| formula | symmetry | functional | result |
|---|---|---|---|
| Pd6Au2BP | R-3 | r2SCAN | Im ε_inter at ħω = 0.5 eV 48; Im ε_inter at ħω = 0.75 eV 36; Im ε_inter at ħω = 1 eV 32; Im ε_inter at ħω = 1.25 eV 31; Im ε_inter at ħω = 1.5 eV 26; Im ε_inter at ħω = 2 eV 21 |
| InTa5S8 | C2/m | r2SCAN | Im ε_inter at ħω = 0.5 eV 13; Im ε_inter at ħω = 0.75 eV 9.6; Im ε_inter at ħω = 1 eV 13; Im ε_inter at ħω = 1.25 eV 17; Im ε_inter at ħω = 1.5 eV 15; Im ε_inter at ħω = 2 eV 11 |
| Y3Ni7As4 | C2/m, No. 12 | r2SCAN | Im ε_inter at ħω = 0.5 eV 42; Im ε_inter at ħω = 0.75 eV 33; Im ε_inter at ħω = 1 eV 25; Im ε_inter at ħω = 1.25 eV 19; Im ε_inter at ħω = 1.5 eV 18; Im ε_inter at ħω = 2 eV 17 |
| Pd3Se2 | Cmcm | r2SCAN | Im ε_inter at ħω = 0.5 eV 69; Im ε_inter at ħω = 0.75 eV 52; Im ε_inter at ħω = 1 eV 41; Im ε_inter at ħω = 1.25 eV 33; Im ε_inter at ħω = 1.5 eV 25; Im ε_inter at ħω = 2 eV 11 |
| CaPd4Pt2 | I4/mmm | r2SCAN | Im ε_inter at ħω = 3 eV 11; Im ε_inter at ħω = 5 eV 5.8 |
| Y4Te2SeS | P2/m, No. 10 | r2SCAN+rVV10 | Im ε_inter at ħω = 0.5 eV 73; Im ε_inter at ħω = 0.75 eV 29; Im ε_inter at ħω = 1 eV 15; Im ε_inter at ħω = 1.25 eV 11; Im ε_inter at ħω = 1.5 eV 12; Im ε_inter at ħω = 2 eV 10 |
| Ag2AsS3 | Imm2 | r2SCAN | Im ε_inter at ħω = 3 eV 4.5; Im ε_inter at ħω = 5 eV 6.1 |
| LaMgSn2 | I-42m, No. 121 | r2SCAN | Im ε_inter at ħω = 0.5 eV 34; Im ε_inter at ħω = 0.75 eV 38; Im ε_inter at ħω = 1 eV 35; Im ε_inter at ħω = 1.25 eV 32; Im ε_inter at ħω = 1.5 eV 33; Im ε_inter at ħω = 2 eV 30 |
| MnFe2Ir | P4/mmm, No. 123 | r2SCAN | Im ε_inter at ħω = 0.5 eV 25; Im ε_inter at ħω = 0.75 eV 33; Im ε_inter at ħω = 1 eV 37; Im ε_inter at ħω = 1.25 eV 36; Im ε_inter at ħω = 1.5 eV 39; Im ε_inter at ħω = 2 eV 49 |
| VCrMnRu | F-43m | r2SCAN | Im ε_inter at ħω = 0.5 eV 58; Im ε_inter at ħω = 0.75 eV 64; Im ε_inter at ħω = 1 eV 39; Im ε_inter at ħω = 1.25 eV 32; Im ε_inter at ħω = 1.5 eV 30; Im ε_inter at ħω = 2 eV 32 |
| Zr3Cu4Sn6 | I4/mmm, No. 139 | r2SCAN | Im ε_inter at ħω = 0.5 eV 44; Im ε_inter at ħω = 0.75 eV 41; Im ε_inter at ħω = 1 eV 47; Im ε_inter at ħω = 1.25 eV 34; Im ε_inter at ħω = 1.5 eV 32; Im ε_inter at ħω = 2 eV 25 |
| CaNiCu2 | R3m, No. 160 | r2SCAN | Im ε_inter at ħω = 3 eV 7.1; Im ε_inter at ħω = 5 eV 3.6 |
| RhAu2Ga8 | C2/m, No. 12 | r2SCAN | Im ε_inter at ħω = 0.5 eV 122; Im ε_inter at ħω = 0.75 eV 80; Im ε_inter at ħω = 1 eV 60; Im ε_inter at ħω = 1.25 eV 44; Im ε_inter at ħω = 1.5 eV 37; Im ε_inter at ħω = 2 eV 26 |
| Sr3Ag11 | Immm, No. 71 | r2SCAN | Im ε_inter at ħω = 0.5 eV 62; Im ε_inter at ħω = 0.75 eV 50; Im ε_inter at ħω = 1 eV 37; Im ε_inter at ħω = 1.25 eV 24; Im ε_inter at ħω = 1.5 eV 19; Im ε_inter at ħω = 2 eV 8.2 |
| In2Sn3Bi2 | Pnnm | r2SCAN+rVV10 | Im ε_inter at ħω = 3 eV 8.4; Im ε_inter at ħω = 5 eV 3.0 |
| ScPdGa2 | Pnma | r2SCAN | Im ε_inter at ħω = 3 eV 14; Im ε_inter at ħω = 5 eV 8.9 |
| Ir2Cu | P-3m1, No. 164 | r2SCAN | Im ε_inter at ħω = 0.5 eV 81; Im ε_inter at ħω = 0.75 eV 75; Im ε_inter at ħω = 1 eV 77; Im ε_inter at ħω = 1.25 eV 59; Im ε_inter at ħω = 1.5 eV 44; Im ε_inter at ħω = 2 eV 24 |
| Mg4Rh2PdAu | R-3m | r2SCAN | Im ε_inter at ħω = 3 eV 11; Im ε_inter at ħω = 5 eV 4.1 |
| Ir2TaIn | P4/mmm, No. 123 | r2SCAN | Im ε_inter at ħω = 0.5 eV 30; Im ε_inter at ħω = 0.75 eV 19; Im ε_inter at ħω = 1 eV 16; Im ε_inter at ħω = 1.25 eV 18; Im ε_inter at ħω = 1.5 eV 20; Im ε_inter at ħω = 2 eV 29 |
| Sc3CuAl3Ge2 | P-62m, No. 189 | r2SCAN | Im ε_inter at ħω = 3 eV 15; Im ε_inter at ħω = 5 eV 10 |
| Ni3InGe2 | P6/mmm | r2SCAN | Im ε_inter at ħω = 0.5 eV 42; Im ε_inter at ħω = 0.75 eV 42; Im ε_inter at ħω = 1 eV 33; Im ε_inter at ħω = 1.25 eV 30; Im ε_inter at ħω = 1.5 eV 29; Im ε_inter at ħω = 2 eV 15 |
| FePt4CuGa2 | P4/mmm, No. 123 | r2SCAN | Im ε_inter at ħω = 3 eV 13; Im ε_inter at ħω = 5 eV 7.1 |
| Mg3In2Bi | P4/mmm, No. 123 | r2SCAN | Im ε_inter at ħω = 3 eV 7.9; Im ε_inter at ħω = 5 eV 2.8 |
| NiPd2 | I4/mmm, No. 139 | r2SCAN | Im ε_inter at ħω = 0.5 eV 67; Im ε_inter at ħω = 0.75 eV 48; Im ε_inter at ħω = 1 eV 38; Im ε_inter at ħω = 1.25 eV 31; Im ε_inter at ħω = 1.5 eV 26; Im ε_inter at ħω = 2 eV 18 |
| LiAuAl | P63/mmc, No. 194 | r2SCAN | Im ε_inter at ħω = 0.5 eV 54; Im ε_inter at ħω = 0.75 eV 65; Im ε_inter at ħω = 1 eV 40; Im ε_inter at ħω = 1.25 eV 29; Im ε_inter at ħω = 1.5 eV 23; Im ε_inter at ħω = 2 eV 13 |
| CaMg2Au4Ga | R-3m, No. 166 | r2SCAN | Im ε_inter at ħω = 0.5 eV 46; Im ε_inter at ħω = 0.75 eV 61; Im ε_inter at ħω = 1 eV 47; Im ε_inter at ħω = 1.25 eV 37; Im ε_inter at ħω = 1.5 eV 25; Im ε_inter at ħω = 2 eV 21 |
| V4Pt2CN | P-3m1 | r2SCAN | Im ε_inter at ħω = 3 eV 15; Im ε_inter at ħω = 5 eV 11 |
| HfTaMo2 | P4/mmm | r2SCAN | Im ε_inter at ħω = 3 eV 16; Im ε_inter at ħω = 5 eV 14 |
| SrPd3Te | I4mm, No. 107 | r2SCAN | Im ε_inter at ħω = 3 eV 9.8; Im ε_inter at ħω = 5 eV 4.6 |
| Ag4Zn3Ga | P4/mmm | r2SCAN | Im ε_inter at ħω = 0.5 eV 71; Im ε_inter at ħω = 0.75 eV 33; Im ε_inter at ħω = 1 eV 22; Im ε_inter at ħω = 1.25 eV 19; Im ε_inter at ħω = 1.5 eV 20; Im ε_inter at ħω = 2 eV 14 |
| LaPtSb | P63/mmc, No. 194 | r2SCAN+rVV10 | Im ε_inter at ħω = 0.5 eV 18; Im ε_inter at ħω = 0.75 eV 8.4; Im ε_inter at ħω = 1 eV 14; Im ε_inter at ħω = 1.25 eV 21; Im ε_inter at ħω = 1.5 eV 21; Im ε_inter at ħω = 2 eV 16 |
| Hf2RhCu | P4/mmm | r2SCAN | Im ε_inter at ħω = 3 eV 7.5; Im ε_inter at ħω = 5 eV 11 |